DFT results

compound & symmetry & theory & result \\
\hline
BCTa4 & P2/m & DFT (r2SCAN) & computed band-gap energy (incl. SOC) 0.00 eV \\
Rb2ZnMnF6 & Fm-3m & r2SCAN+U & heat of formation -2.94 eV atom⁻¹ \\